Simulation summary

| Compound | Space group | Theory | Remark | Result |
|---|---|---|---|---|
| *CH3CH(CH3)NCHCH3 → *CH3CH(CH3)NCCH3 + *H on CoSi2(111) (Si-terminated) | - | rev-vdW-DF2 | the barrier may be too low, as DFT didn't follow the whole path | C-H distance in the transition state (breaking bond) 1.41 Å; magnitude of the transition state's imaginary frequency (rigid slab) 318 cm-1; net Bader charge on the adsorbate in the transition state -0.65 e; zero-point correction to the forward barrier -0.15 eV |
| hexagonal LiIr | P-6m2 | RPBE | not checked against measurements | product ρλ of resistivity and mean free path (constant mean free path, along a) 5.48 ×10⁻¹⁶ Ω m²; product ρλ of resistivity and mean free path (constant mean free path, along c) 943 ×10⁻¹⁶ Ω m²; product ρλ of resistivity and mean free path (constant mean free path, averaged over directions) 8.20 ×10⁻¹⁶ Ω m² |